Y4Co4Ga in C2/m (compare: mixture) was studied in PBEsol against the same mixture relaxed again, where its PBEsol energy relative to the mixture of competing phases equals -21 meV atom⁻¹.
CdZn₄O₅ in No. 36 was studied in the study of doping limits (r2SCAN, against HSE06's band edges), where its Fermi-level limit for hole doping, measured upward from the top of the valence band equals 0.19 eV and its n-type doping limit below the conduction band minimum equals -1.502 eV.
Within r2SCAN+rVV10, the (01-15) surface of LiSbTe2 in R-3m is found to have a surface energy γ of 0.40 J/m2.
a (101̄4)-oriented Sc₂SbS surface in No. 166 was studied in RPBE, where its adsorption energy of atomic nitrogen at the GGA-RPBE level equals 0.27 eV.
Sn7GeO16 in Immm was studied in r2SCAN meta-GGA, where its theoretical density equals 6.82 g/cm^3, its energy relative to the most stable decomposition products equals 19 meV atom⁻¹ and its cohesion energy equals 4.81 eV/atom.
Mg2CoGa3 in Cmcm was studied in r2SCAN meta-GGA (remark: the magnetic order is undecided), where its maximum local magnetic moment equals 0.63 μ_B, its spontaneous magnetization equals 0.06 T, its spin polarization ratio at the Fermi energy (absolute value) equals 15 % and its magnetic energy difference ΔE = E_other − EFM (lowest-energy other order) equals -2 meV per magnetic atom.
LiV₂O₅ in No. 31 was studied in r2SCAN+U, where its maximum local magnetic moment equals 0.64 μ_B, its spontaneous magnetization equals 0.00 T and its magnetic energy difference ΔE = E_other − EFM (lowest-energy other order) equals -16 meV per magnetic atom.
Within r2SCAN meta-GGA, LaNi₂B₂ in No. 15 is found to have a cell volume per atom of 13.1 A^3/atom.